Calculated properties

With DFT (PBEsol), we obtain for anti-CdI2-type W2C ((0001) in-plane biaxial strain of +1.6%) a calculated electronic band gap of 0.00 eV. In experiments on unstrained W2C (orthorhombic, Pbcn), the band gap is 0 eV (metallic, no gap).

Calculations on monoclinic Rb2SrPbBr6 (P21/c, monoclinic) (-1.2% axial strain in the [100] direction) with PBE0@PBE yield a calculated electronic band gap of 4.04 eV.

Calculations on orthorhombic Ru5PdGe2Si (Amm2, orthorhombic) with r2SCAN meta-GGA yield a calculated electronic band gap of 0.00 eV.

Calculations on cubic Ni2AuSn (Fm-3m, cubic) with r2SCAN meta-GGA yield a calculated electronic band gap of 0.00 eV.

Calculations on corundum-type Ti2O3 ((0001) in-plane biaxial strain of +3%) with WC yield a calculated electronic band gap of 0.00 eV. Experiment gives unstrained Ti2O3 (α, R-3c) a band gap of 0.1 eV (approximate value).

Calculations on Nb3V3Sn2 (R32) (+0.8% biaxial strain in the (0001) plane) with RPBE yield a calculated electronic band gap of 0.00 eV.

Calculations on orthorhombic ordered Sn0.25Si0.75 (Fmm2, orthorhombic) (+1.8% [100]/[001] shear strain) with rSCAN yield a calculated electronic band gap of 0.23 eV.

With HSE06@PBE, we obtain for tetragonal BaSrZrSnO6 (I-4, tetragonal) a calculated electronic band gap of 5.60 eV.